{"formula": "alpha-gold monoselenide", "sg": "C2/m, No. 12", "case": "relaxed from C2/m polymorph 2", "xc": "DFT (LDA)", "remark": "doubtful: it includes the strain energy of another functional's geometry", "E − E(C2/m, form 1) [meV per atom]": 8.71}